We ran RPBE//r2SCAN+rVV10 on initially bare Au(100), after adsorbing 17.8 H per nm² (1.34 nm² cell) (remark: a rebuilt layer, which a real surface needn't reach; r2SCAN+rVV10 missed its lab check on level shifts) and found that its electron work function is 4.70 eV and its change in work function from the unmodified surface is -0.15 eV.